{"compound": "InScY2N4", "space_group": "C2/m", "method": "r²SCAN+rVV10", "remark": "doubtful: it includes the strain energy of another functional's geometry", "E_form [eV atom⁻¹]": -1.6}
{"compound": "Sr2Hf2Pb2Bi", "space_group": "Cc", "method": "PET-OMAD-S (machine-learned potential)", "E_form [eV atom⁻¹]": -0.3}
{"compound": "Nb2Se8I", "space_group": "I422", "method": "DFT-PBEsol", "remark": "doubtful: it includes the strain energy of another functional's geometry", "E_form [eV atom⁻¹]": -0.6}
{"compound": "Ni3Co2Si10", "space_group": "R-3m", "method": "DFT-PBE", "remark": "doubtful: it includes the strain energy of another functional's geometry", "E_form [eV atom⁻¹]": -0.4}
{"compound": "Al3Hf4C6", "space_group": "P63/mmc", "method": "DFT-PBEsol", "E_form [eV atom⁻¹]": -0.7}
{"compound": "ordered CdS0.625Se0.375", "space_group": "P3m1", "method": "DFT-PBEsol", "E_form [eV atom⁻¹]": -0.6}
{"compound": "Sn3MoS8", "space_group": "R-3m", "method": "DFT-PBE", "E_form [eV atom⁻¹]": -0.4}
{"compound": "alpha-cristobalite SiO2", "space_group": "P41212", "lab value": "formation enthalpy = -909 kJ/mol (α-cristobalite, 298 K)", "method": "DFT (r2SCAN)", "remark": "doubtful: it includes the strain energy of another functional's geometry", "E_form [eV atom⁻¹]": -3.0}